First-principles data

Ni2AlZr2N5 in No. 2 by r2SCAN → E_form -1.01 eV atom⁻¹
Hf2Nb2C3 in C2/m by r2SCAN → E_form -0.86 eV atom⁻¹
Zn4BeO5 in No. 4 by r2SCAN → E_form -1.88 eV atom⁻¹
Ga3WN5 in No. 156 by r2SCAN → E_form -0.48 eV atom⁻¹
Ti2Ta4VCr11 in No. 156 by r2SCAN → E_form 0.02 eV atom⁻¹
Ag2OF in No. 55 by r2SCAN → E_form -0.63 eV atom⁻¹
Ta2Ir5Si in No. 36 by r2SCAN → E_form -0.68 eV atom⁻¹
PtV4N3 in No. 194, without spin polarization by r2SCAN → E_form -1.03 eV atom⁻¹
Co2Be in No. 62 by r2SCAN → E_form -0.04 eV atom⁻¹
Al2(CN2)3 in No. 167 by r2SCAN+rVV10 → E_form -0.57 eV atom⁻¹
CsFeSiO4 in No. 216 by r2SCAN+U → E_form -2.41 eV atom⁻¹
BiInWSe5 in P-3 by r2SCAN+rVV10 → E_form -0.53 eV atom⁻¹
ZnAl4As4Se in R3m by r2SCAN+rVV10 → E_form -0.65 eV atom⁻¹
Sc3SiS2 in No. 71 by r2SCAN → E_form -1.70 eV atom⁻¹
ZnSi2Bi2 in P21/c by r2SCAN+rVV10 → E_form 0.09 eV atom⁻¹
InNbO3 in No. 148 by r2SCAN → E_form -2.29 eV atom⁻¹
Mg4BAsSe4 in No. 186 by r2SCAN+rVV10 → E_form -1.00 eV atom⁻¹
AlSn2Bi in No. 166 by r2SCAN+rVV10 → E_form 0.19 eV atom⁻¹
SrC2 in No. 3 by PBEsol → E_form 0.04 eV atom⁻¹; vs experiment: SrC2 (tetragonal, I4/mmm): formation enthalpy -84.5 kJ/mol (298 K)
HfNbSi2 in No. 7 by r2SCAN → E_form -0.73 eV atom⁻¹
LiV4O4F in I4/m by r2SCAN+U → E_form -2.24 eV atom⁻¹
Mg5CBi2 in No. 15 by r2SCAN+rVV10 → E_form -0.17 eV atom⁻¹
Ni7Mn8O24 in No. 147 by HSE06 → E_form -1.52 eV atom⁻¹
Ni18AlO38 in No. 148 by r2SCAN → E_form -0.95 eV atom⁻¹